Simulation summary

According to r2SCAN on r2SCAN+rVV10 geometries, a Cl atom (bonded to Zr; one of 4 alike) of intact adsorbed ZrCl4 on F- and NH-terminated amorphous Si3N4 (4.3 and 4.3 per nm², respectively) (coverage 0.86 per nm²) (remark: one small patch, and a learned potential made the glass; the surface is metastable, as it has a lower form) has a ground-state QTAIM charge of Cl of -0.62 e, a Bader atomic charge q(Cl) in the core-hole final state, hole charge counted of 0.08 e, a core-hole-induced increase in the adsorbate's Bader electron count (overestimates CT) of 0.09 and a max–min spread in initial-state Cl 2p3/2 chemical shifts among like atoms of 0.50 eV.

At the optB88-vdW//rev-vdW-DF2 level, chemisorbed atomic O adlayer on mixed Al/Cu-terminated θ-CuAl2(101) (1.41 nm² cell) (remark: not checked against measurements; the surface itself rearranges; at best metastable in rev-vdW-DF2; may be far too high, as forms that rebuild the surface were set aside; the thin slab's top layer has slid) shows a ΔE_f per adsorbate at 14.9 nm^-2 vs. O2(g), mean of -4.44 eV.

According to HSE06 on r2SCAN geometries, an In atom (bonded to 6 O; 3.53 Å from the defect) at an O vacancy (charge 0; the missing O was bonded to 1 In and 2 Ga; nearest metals In at 1.5 Å, Ga at 1.6 Å, Ga at 2.4 Å, Zn at 2.7 Å and In at 3.4 Å) in amorphous phase of In-Ga-Zn-O with 3:1:1 cation stoichiometry (remark: such values missed their lab check, which had only other elements; a learned potential made the glass) has a QCC C_Q for In-115 of -246 MHz.

At the RPBE//rev-vdW-DF2 level, the reaction CH3C(O)O* + O* → CH2C(O)O* + OH* on Pt(111) (remark: not checked against measurements) shows a ΔE of reaction with adsorbates at infinite separation of 0.94 eV.

According to PBE0-D3(BJ)/SMD//B3LYP-D4, HO2⁻ cleavage of the Si–N bond in Si(NH2)(OH)2–NH2 (Si3N4 cluster model) in aqueous solution, without O–O bond scission (3 further explicit waters, etchant at 1 mol/L, associative path) (remark: this method missed its lab check; the change with temperature is unreliable; ωB97M-V's Si-N barriers are far below those from measured etch rates) has a log10 of the pseudo-first-order Eyring rate constant per bond in s⁻¹ at 80 °C and 1 mol/L etchant of 6.6.

At the r2SCAN+rVV10//rev-vdW-DF2 level, SiCl on Si-terminated NbSi2(10-12) with 3.9 N atoms per nm² preadsorbed (1.53 nm² cell) (remark: the same calculation in rev-vdW-DF2 missed its lab check on clean surfaces; the surface itself rearranges; the layer has a lower arrangement that the search missed; the search may have missed a lower arrangement of the layer) shows a formation energy relative to SiH4(g), HCl(g) and H2(g) of -1.52 eV and an adsorption energy penalty vs. the clean surface (positive = weaker binding) of 0.15 eV.

At the r2SCAN on r2SCAN+rVV10 geometries level, the reaction Al-O + H2 → Al-H + H-O of one molecule with one Al-O bond in LaAlO3 glass (at one 1.78 Å bond picked as typical, with the attacked Al bonded to 4 O, and the leaving O to 2 Al and 1 La at angles of 114° and 122° to the bond) (remark: barely checked against measurements; a learned potential made the glass; other bonds change too; probably about 0.2 eV too low, to judge by coupled cluster on molecules; the search is unsure in glasses with a metal; includes the molecule's move from another atom, where it may react more easily) shows an activation energy relative to the molecule's lowest-energy state next to the bond of 2.01 eV.

According to ωB97X-D3(BJ), the transition state of the gas-phase protolysis Ti(CH3)Cl3 + N2H4 → Ti(NH2NH)(CH3)Cl2 + HCl (singlet path) has an unsigned imaginary frequency ν_i of 474 cm^-1 and a Hirshfeld charge of the first reactant fragment of -0.33 e.

At the transition-state theory on r2SCAN+rVV10 level, one H2O molecule in borosilicate glass (Si30B8O72 model, Si:B = 15:4) (at one cell's bottleneck, centred 2.09 Å from the nearest atom of the undisturbed glass, closest contact H to O 1.78 Å) (remark: not checked against measurements; the glass is a bond-switching model; may hold only below about 10^5 Pa; what the saddle joins is unconfirmed; the barrier is only a lower bound for its path; a lower path may be missing; uncertain by an order of magnitude or more; a real film may be far more permeable) shows a log10 P at 25 °C for that cell (dilute-gas permeability P in mol/(m·s·Pa)) of -19.7.

At the LAK ΔSCF on r2SCAN geometries level, the nearest metal to an H on metal at an O vacancy holding one H (charge +1) in amorphous ternary oxide containing indium and gallium in a mole ratio of 2 to 1 (remark: not checked against measurements; a learned potential made the glass; some sites aren't minima in HSE06; some sites include a lasting rearrangement of the glass) shows a Ga 2p XPS BE shift variability between sites where the probed atom is Ga (1 SD, n = 14) of 0.26 eV.

At the DFT-PBEsol level, the band of the symmetric C-H stretch of CH3 bonded to Si (2 modes per cell) at the reacting site after the step SiMe3* → SiMe2* + Me* (earlier: SiMe3(NMe2) dissociates at its bond to NMe2) on bare Al(111) surface (1.1 nm² cell) (remark: the product may have lower forms) shows a mean length of the bonds involved in the stretch of 1.105 Å.

At the transition-state theory with Eckart tunneling on PBE0-D3(BJ)//ωB97X-D3(BJ) level, the gas-phase protolysis Rh(EtCp)(cod) + HCl → Rh(cod)Cl + EtCpH (EtCpH: 1-ethylcyclopentadiene, cod: 1,5-cyclooctadiene) (remark: the same calculation in ωB97M-V missed its lab check on rates) shows a log10(k_∞/cm³ molecule⁻¹ s⁻¹) at 100 °C of -22.1, a log10(k_∞/cm³ molecule⁻¹ s⁻¹) at 200 °C of -20.3, a log10(k_∞/cm³ molecule⁻¹ s⁻¹) at 300 °C of -19.1 and a log10(k_∞/cm³ molecule⁻¹ s⁻¹) at 400 °C of -18.2.

At the PBE0-D3(BJ)//ωB97X-D3(BJ) level, the gas-phase abstraction Sc(Me-amd)Cp2 + CH3 → Sc(CH3NC(CH3)NCH2)Cp2 + CH4 (Me-amd: N,N'-dimethylacetamidinate) (remark: the same calculation in ωB97M-V missed its lab check on transition metals' reaction enthalpies) shows a H(products) − H(reactants) at 298 K of -85.6 kJ/mol.

According to DFT-r2SCAN, a nearest-neighbor V_{As}–Cu_{Ga} pair in zinc blende GaAs (charge -1, atom: Ga with 3 As at 2.51 to 2.62 Å and 1 Ga at 2.95 Å, 2.0 Å from the defect) (remark: the vacancy's electrons may be shared out unevenly) has a Ga Bader charge q (ground state) of 0.45 e and a change in Ga Bader charge relative to the perfect crystal of -0.22 e.

According to DFT-HSE06, Pd_{Ga} in ordered Ga0.25Al0.75P (No. 215) (an ordered alloy) has a 0–0 transition energy for electron capture starting from charge state 0 of 1.28 eV, a Franck–Condon relaxation energy on electron trapping by the 0 charge state of 0.19 eV, a mean phonon energy of the q → q − 1 electron-capture transition with q = 0 of 37 meV, a S (Huang–Rhys, lower bound) for e⁻ capture at q = 0 of 5.3, a classical NMP barrier (e⁻ capture, initial charge state 0) of 1.50 eV and a PL peak position for radiative electron capture by the 0 charge state of 1.08 eV.

At the PBE0-D3(BJ) on r2SCAN+rVV10 geometries level, one He atom in Y2O3 glass (remark: not checked against measurements; a learned potential made the glass; in some cells counted from a lower form of the glass) shows an activation energy for permeation, from the gas phase to the top of the easiest path through the glass (median of 5 cells) of 1.37 eV and an energy barrier for diffusion along the easiest path through the glass (highest point minus lowest-energy site, median of 5 supercells) of 1.15 eV.

According to DD-r2SCAN, a nearest-neighbor Zn_{Si}–Sn_{Si} pair in diamond cubic Si (net spin 0 μB at charge 0 and 1 μB at charge -1) (remark: such values missed their lab check) has a photon energy of vertical emission on electron capture at charge 0, if radiative of 0.64 eV, a vertical photoionisation energy for electron release from charge state -1 of 0.83 eV, a classical (Franck-Condon) emission energy for radiative hole capture at charge -1 of 0.32 eV and a vertical photoionisation energy for hole release from charge state 0 of 0.50 eV.

At the r2SCAN+rVV10 level, a neutral Ge atom on Ga's site in GaN(000-1) with adsorbed H (H on three top atoms in four, 1.05 nm² cell) (remark: its electronic state is in doubt; the polar slab has an unscreened field) shows a bond length averaged over all bonds from a second-atomic-layer Ge atom to the host lattice of 1.87 Å.

According to r2SCAN+rVV10, the reaction Zr* + 4 F* + 3 iPrOH(g) → ZrF(OiPr)3(g) + 3 HF(g) at the added Zr atom (originally bonded to 6 F) on β-ZrF4(100) with one additional formula unit of ZrF4 (1.54 nm² cell) (remark: this method missed its lab check on which materials etch) has a ΔE_rxn per atom removed (overall reaction) of 3.30 eV.

According to rev-vdW-DF2, RuH2(PF3)/RuAl(110) with mixed Al/Ru termination (remark: a ligand is bound by another atom than usual; some starts fell apart, so it may be short-lived) has a minimum adsorbate–surface Ru–Al distance of 2.43 Å, a shortest bond from adsorbate Ru to surface Ru of 2.51 Å, a minimum adsorbate–surface P–Ru distance of 2.16 Å, a minimum adsorbate–surface H–Ru distance of 1.79 Å, a Ru-F bond length of the adsorbed species of 2.33 Å and a longest F-P bond length in the adsorbate of 1.69 Å.

At the rev-vdW-DF2 level, Ru(Me-amd)(CO)2 adsorbed on Ru(10-15) precovered with 23.6 B per nm² (1.69 nm² cell, Me-amd: N,N'-dimethylacetamidinate) (remark: the search may have missed a lower arrangement of the layer) shows a q_ads (Bader) of -1.53 e, a change in surface work function after adsorption of -0.70 eV and a highest harmonic vibrational frequency of the adsorbate of 3036 cm^-1.

At the ωB97M-V//ωB97X-D3(BJ) level, the gas-phase protolysis NbCp(CO)4 + HCOOH → Nb(HCOO)(CO)4 + CpH (remark: this method missed its lab check on activation energies) shows an enthalpic barrier at 298 K from infinitely separated reactants along the singlet reaction path of 155.0 kJ/mol.

According to r2SCAN+rVV10, iron-doped wurtzite GaN (16.7% of cation sites) (stress-free, one quasi-random Ga40Fe8N48 cell, single domain) (remark: not checked against measurements; an electronic state is unsure) has a piezoelectric stress coefficient e33 of 0.78 C m⁻², a piezoelectric stress coefficient e31 of -0.42 C m⁻², a piezoelectric stress coefficient e15 of -0.26 C m⁻² and a substrate-clamped piezoelectric coefficient (e31,f) of -0.64 C m⁻².

At the rev-vdW-DF2//r2SCAN+rVV10 level, the etch step CH2F2(g) → CH2F (on 1 O and 1 Sn) + F (on 1 Sn) (CH2F2 breaking its C-F bond) on bare rutile SnO2(110) (1.29 nm² cell) (remark: not checked against measurements; sensitive to the slab's thickness) shows a reactant adsorption energy (negative if bound) of -0.72 eV and an E_rxn (product minus isolated reactants) of -2.04 eV.